Within DFT (r2SCAN), the (011) surface of TeO2 (P21/c) (remark: perhaps lowered by a distortion) is found to have a surface energy of 0.44 J/m2. NaSr3Mn4O12 (P-3m1) was studied in DFT (r2SCAN), where its volume equals 11.4 Å³/atom. Within DFT (r2SCAN), trigonal CsSc3Hf2N6 (#164) is found to have a net moment of 0.00 μB/atom. Co4ZnB4 (Immm) (elements: metals) was studied in DFT (r2SCAN), where its energy of the cheapest swap of two unlike atoms equals 1.73 eV. Ni on the Cu site (Ni(Cu)) in monoclinic Cu2CdGeSe3S (#8) was studied in the study of a defect (r²SCAN, along one configuration coordinate), where its room-temperature width of the acceptor's emission band equals 0.18 eV. Within DFT (r2SCAN), a (1 1 1)-oriented surface of orthorhombic Cd2InO2(BO3) (#55) is found to have a surface energy of 1.00 J/m2. TiGe6NbMoF24 (P1) was studied in r²SCAN+U+rVV10 (remark: the magnetic order is undecided), where its net moment equals 0.09 μB/atom. orthorhombic CaY3ZnInSe8 (#31) was studied in the study of doping limits (r²SCAN+rVV10, against HSE06's band edges), where its p-type doping limit above the valence-band top equals 1.15 eV, its n-type doping limit below the conduction-band bottom equals 0.97 eV and its lower doping limit equals 0.97 eV. Within DFT (r2SCAN), monoclinic Ta2Mn2Co3NiSb4 (#5) is found to have a largest atomic moment of 4.01 μB, a magnetisation of 0.51 T, a size of the spin polarisation at Fermi level of 100 % and a lead of parallel spins over the best other order of 56 meV per magnetic atom. the tetragonal Cu2PdMoTe4 (2 1 1) surface (#111) was studied in DFT (r2SCAN) (remark: may be polar), where its surface energy equals 0.61 J/m2. Within DFT (r2SCAN), hexagonal TaW3N6 (#193) is found to have a density of 12.14 g/cm³, an energy above competing phases of -33 meV/atom, a cohesive energy of 6.84 eV/atom and a states at Fermi level of 0.15 per eV per atom. Within hybrid DFT (HSE06), CsCaPO4 (I-4) is found to have a computed least direct gap of 5.87 eV. monoclinic Rh4Ir2In3SbS4 (#3) was studied in hybrid DFT (HSE06), where its volume equals 17.7 Å³/atom. TiNbAl2 (I4/mmm) was studied in DFT (PBEsol), where its density equals 5.05 g/cm³, its energy above competing phases equals -5 meV/atom and its states at Fermi level equals 0.76 per eV per atom. triclinic Ga2Al2Ge9SiO26 (#2) was studied in r²SCAN+rVV10, where its density equals 5.87 g/cm³, its energy above competing phases equals 37 meV/atom and its cohesive energy equals 5.39 eV/atom. LiCdZnGaO4 (Pc) was studied in HISS, where its computed band gap by HISS equals 4.02 eV and its computed excess of the least direct gap over the band gap by HISS equals 0.00 eV.